Relaxed structures from a DFT study of the aqueous cleavage of the Ge-N bond of GeF3-NHGe(OH)3 (a cluster model of the oxidised surface of a nitride of Ge) by OH⁻; 3 further explicit waters

They can include metastable forms and fragments. Learned potentials proposed many of the starting structures.

The reactants' complex (3 F, 2 Ge, 11 H, 1 N and 7 O atoms, charge -1, singlet), relaxed in B3LYP-D4 in a continuum of water:
24
pbc="F F F"
O -1.271 2.31 0.973
Ge -0.502 1.19 -0.187
O -1.286 -0.324 -0.443
O -0.35 2.261 -1.61
N 1.226 0.827 0.447
Ge 1.988 -0.743 0.694
F 2.153 -1.788 -0.701
F 3.618 -0.622 1.301
F 1.22 -1.844 1.817
O -1.757 -1.524 1.837
O -1.863 0.827 3.222
O 0.512 0.703 -3.71
O -0.251 -1.608 -2.475
H -1.48 1.84 1.819
H -0.667 -1.142 -1.678
H -0.01 1.754 -2.39
H 1.84 1.617 0.659
H -1.586 -1.092 0.938
H -1.82 -0.066 2.788
H -1.128 0.835 3.853
H 1.478 0.699 -3.782
H 0.28 -0.179 -3.314
H 0.564 -1.995 -2.12
H -0.908 -1.935 2.062

The products' complex (3 F, 2 Ge, 11 H, 1 N and 7 O atoms, charge -1, singlet), relaxed in B3LYP-D4 in a continuum of water:
24
pbc="F F F"
O 3.232 -2.297 1.367
Ge 1.945 -1.293 0.705
O 1.993 0.364 1.272
O 0.443 -2.16 0.928
N 2.199 -1.177 -1.219
Ge -1.366 0.981 -0.833
F -2.843 1.678 0.095
F 0.061 0.315 -1.906
F -2.549 0.261 -2.084
O -1.496 -0.646 0.093
O -1.274 2.591 -1.758
O -3.246 0.847 2.629
O -0.18 1.558 0.511
H -2.138 -1.201 -0.373
H 1.148 0.853 0.976
H -0.333 -1.584 0.607
H 3.081 -0.71 -1.463
H -3.086 1.137 1.703
H -0.596 2.51 -2.444
H 2.197 -2.103 -1.663
H 1.403 -0.614 -1.609
H -2.717 0.041 2.717
H 0.032 2.488 0.34
H 4.089 -1.84 1.408

An intermediate (3 F, 2 Ge, 11 H, 1 N and 7 O atoms, charge -1, singlet), relaxed in B3LYP-D4 in a continuum of water:
24
pbc="F F F"
O -0.731 2.865 0.336
Ge 0.162 1.471 0.978
O 0.442 1.984 2.667
O 1.729 1.334 0.147
N -0.825 -0.065 0.756
Ge -0.335 -1.655 1.546
F -0.848 -2.096 3.201
F -1.83 -2.532 0.905
F 1.163 -0.845 2.298
O -1.04 2.391 -2.352
O 0.779 -2.802 0.718
O -0.591 -0.331 -2.091
O 1.985 -1.068 -1.2
H -0.86 2.768 -0.643
H 0.832 1.244 3.161
H 1.847 0.461 -0.309
H -1.835 0.093 0.75
H -0.307 2.768 -2.861
H -1.235 -0.944 -2.478
H 0.267 -3.457 0.216
H -0.759 -0.347 -1.115
H -0.884 1.416 -2.362
H 1.17 -0.907 -1.72
H 1.704 -1.747 -0.549

An intermediate (3 F, 2 Ge, 11 H, 1 N and 7 O atoms, charge -1, singlet), relaxed in B3LYP-D4 in a continuum of water:
24
pbc="F F F"
O 1.952 -2.664 0.693
Ge 0.681 -1.43 0.772
O -0.792 -2.063 0.014
O 0.557 -1.081 2.49
N 1.174 0.137 -0.181
Ge -0.245 1.457 -0.998
F 1.24 2.44 -1.488
F -1.305 2.642 -1.914
F -0.038 0.458 -2.553
O -0.377 2.373 0.616
O 0.091 -2.28 -2.731
O -0.901 1.107 2.902
O -1.677 0.353 -0.548
H 0.292 3.071 0.672
H -1.32 -1.252 -0.246
H -0.018 -0.28 2.673
H 1.769 -0.146 -0.968
H 1.774 0.705 0.428
H 2.056 -3.033 -0.2
H -2.154 0.723 0.21
H -0.256 -2.464 -1.837
H -0.728 1.606 2.054
H -1.853 0.923 2.899
H 0.08 -1.301 -2.759

An intermediate (3 F, 2 Ge, 11 H, 1 N and 7 O atoms, charge -1, singlet), relaxed in B3LYP-D4 in a continuum of water:
24
pbc="F F F"
O -1.343 -0.571 1.259
Ge -1.567 0.443 -0.112
O -1.572 -0.641 -1.579
O -3.12 1.36 -0.13
N -0.375 1.821 -0.375
Ge 1.396 1.872 -0.729
F 2.542 2.482 0.491
F 2.113 1.252 -2.24
F 1.352 3.541 -1.468
O 0.954 -0.247 2.388
O 0.856 -1.924 -1.279
O -0.462 -3.03 0.853
O 1.835 0.107 -0.008
H 0.971 0.573 2.904
H -1.701 -0.135 -2.397
H -3.874 0.788 0.088
H -0.836 2.683 -0.67
H 0.003 -0.332 2.028
H 0.025 -1.503 -1.602
H 0.524 -2.467 -0.521
H 0.062 -3.243 1.639
H -0.83 -2.108 1.024
H 1.483 -0.7 -0.532
H 1.564 -0.02 0.97

An intermediate (3 F, 2 Ge, 11 H, 1 N and 7 O atoms, charge -1, singlet), relaxed in B3LYP-D4 in a continuum of water:
24
pbc="F F F"
O -1.567 -0.448 -2.633
Ge -0.568 0.79 -1.804
O 0.224 1.788 -3.062
O -1.649 1.978 -1.055
N 0.656 0.047 -0.661
Ge 0.343 -1.644 0.181
F 2.072 -2.163 -0.191
F -0.3 -2.509 -1.334
F 0.161 -3.214 1.123
O 1.151 -0.952 2.001
O -1.713 1.432 1.626
O 1.138 1.654 1.528
O -1.325 -1.089 0.762
H 2.035 -1.325 2.155
H 0.721 1.246 -3.696
H -1.728 1.838 -0.075
H 1.006 1.254 0.618
H -1.765 -1.794 1.26
H -1.265 -1.331 -2.33
H 1.564 0.016 -1.132
H -1.593 0.471 1.402
H 1.26 0.042 2.004
H 1.947 2.184 1.482
H -0.806 1.729 1.83
